When TaMo3 (Immm, #71) (uniaxial strain ∥ [001]: -1%) is calculated with r²SCAN, the longest Ta–neighbour distance in the first coordination sphere is 2.773 angstrom and the average strain perpendicular to the loading direction is 0.325 %.